First-principles data

formula; case; theory; remark; result
F interstitial in low-density amorphous InGaZnO4 (5.24 g/cm³); site of a twofold-coordinated fluoride anion at charge -1, F–Zn distances of 1.96 and 2.07 Å, Fermi energy at the conduction band edge, with respect to ½F2; HSE06 (relaxed in HSE06); "a learned potential made the glass; not checked against measurements; one site in one model"; formation energy in charge state -1 -3.47 eV
N_O in amorphous In-Ga oxide (In:Ga = 1:2); parent site O, CN = 3: Ga 1.82 Å, In 2.10 Å, In 2.21 Å, Fermi level: CBM, references: ½N2, ½O2; HSE06 (relaxed in HSE06); "a learned potential made the glass; not checked against measurements, and a related check on crystals missed; one site in one model"; "formation energy in charge state +1 6.12 eV; formation energy in charge state 0 4.55 eV; formation energy in charge state -1 3.64 eV"
CH3CH2CH2CH/Ru(0001); -; optB88-vdW//rev-vdW-DF2; the same calculation in rev-vdW-DF2 missed its lab check; ΔEf [CH4(g)/H2(g) reference] 2.06 eV
BBB/Mo(321); -; optB88-vdW//rev-vdW-DF2; the same calculation in rev-vdW-DF2 missed its lab check; ΔEf [BH3(g)/H2(g) reference] -4.28 eV
interstitial O2 in amorphous InGaZnO_x (In:Ga:Zn = 2:1:3); EF at the conduction band minimum, O2 gas reservoir, average for sites adjoining voids; r²SCAN; "a learned potential made the glass; not checked against measurements, and a related check on crystals missed; without dispersion"; "formation energy in charge state 0 1.10 eV; formation energy in charge state -1 0.66 eV; formation energy in charge state -2 0.22 eV"
Ni(CO)3 adsorbed on Ni/Si-terminated NiSi(111); -; r2SCAN+rVV10//rev-vdW-DF2; "the same calculation in rev-vdW-DF2 missed its lab check; some starts fell apart, so it may be short-lived"; formation energy (reference phases: Ni(s), CH4(g), H2O(g), H2(g)) 5.21 eV
SiClF* on mixed Ru/Si-terminated RuSi(110) (CsCl structure); -; optB88-vdW//rev-vdW-DF2; the same calculation in rev-vdW-DF2 missed its lab check; formation energy referenced to gas-phase HF, SiH4, HCl and H2 -3.08 eV
Rh(CO)3 adsorbed on Rh(111) precovered with 4.0 O per nm²; 1.01 nm² cell; RPBE//rev-vdW-DF2; "the same calculation in rev-vdW-DF2 missed its lab check on clean surfaces; the layer rearranges into a higher form than its reference, and a lower one may exist; the search may have missed a lower arrangement of the layer"; "formation energy (reference phases: Rh(s), CH4(g), H2O(g), H2(g)) 5.36 eV; shift in adsorption energy vs. the clean surface (positive if weaker) 0.67 eV"
SiH2Br on the silicon-terminated (021) surface of C49-phase TiSi2 (lattice parameters a < c < b); -; rev-vdW-DF2; this method missed its lab check; ΔEf (vs. SiH4(g), HBr(g), H2(g)) -1.77 eV
(CH3)3CN adsorbed on Mo/Si-terminated tetragonal MoSi2(110); -; r2SCAN+rVV10//rev-vdW-DF2; the same calculation in rev-vdW-DF2 missed its lab check; ΔEf (vs. CH4(g), NH3(g), H2(g)) 1.48 eV
NbCp adsorbed on Si-terminated NbSi2(10-12); -; optB88-vdW//rev-vdW-DF2; the same calculation in rev-vdW-DF2 missed its lab check; formation energy w.r.t. Nb(s) + CH4(g) + H2(g) 3.32 eV
atomic iridium on the Ir(111) surface precovered with carbon at 3.9 atoms/nm²; surface cell area 1.03 nm²; r2SCAN+rVV10//rev-vdW-DF2; "the same calculation in rev-vdW-DF2 missed its lab check on clean surfaces; the search may have missed a lower arrangement of the layer"; "ΔEf (reference: Ir(s)) 1.82 eV; shift in adsorption energy vs. the clean surface (positive if weaker) -0.12 eV"
nitrogen incorporated in place of oxygen in an amorphous oxide of In, Ga and Zn in the atomic ratio 5:1:6; site: O, original neighbors: Zn 1.94 Å, Zn 1.97 Å, Zn 2.03 Å, In 2.10 Å, Fermi level: CBM, reference states: ½N2 and ½O2; r²SCAN; "a learned potential made the glass; not checked against measurements, and a related check on crystals missed; one site in one model; in a larger cell the conduction band may take its electrons"; formation energy in charge state -1 4.77 eV
nitrogen incorporated in place of oxygen in an amorphous oxide of In, Ga and Zn in the atomic ratio 2:1:2; Fermi level at the conduction band edge, reference states ½N2 and ½O2, oxygen site with original nearest neighbors Ga (1.90 Å) and Zn (2.05, 2.05, 2.05 Å); HISS; "a learned potential made the glass; not checked against measurements, and a related check on crystals missed; one site in one model"; "formation energy in charge state +1 4.52 eV; formation energy in charge state -1 3.75 eV"
a Si vacancy near the interface of Si4O5N2 on Si(001); 0.6 Å into the Si from interface 2, at a site bonded to 2 O + 2 Si, Fermi level at the VBM of Si, against Si; HISS; "one site in one model; a nearby site is lower; a lower state of another sort isn't counted; the defect moves or rebonds away from this site; includes a wider rearrangement of the stack; probably a metastable form; not checked against measurements"; defect formation energy in charge state -2 6.16 eV
N_O in amorphous In-Zn oxide (In:Zn = 1:3); fourfold oxygen site, Zn–O bonds of 1.92, 1.96, 1.99 and 2.02 Å before substitution, εF at the CBM, ½N2 and ½O2 as references; HSE06 (relaxed in HSE06); "a learned potential made the glass; not checked against measurements, and a related check on crystals missed; one site in one model"; "formation energy in charge state +1 4.80 eV; formation energy in charge state 0 4.70 eV; formation energy in charge state -1 4.38 eV"